{"compound": "La3 O8 Re1", "space_group": "Cmcm", "system": "applied [010]–[100] shear of +3.38%", "method": "PET-OMat-S+D3(BJ) (machine-learned potential)", "energy difference ΔE with respect to the unstrained lattice [meV atom⁻¹]": 3.506, "shear stress [GPa]": 2.362}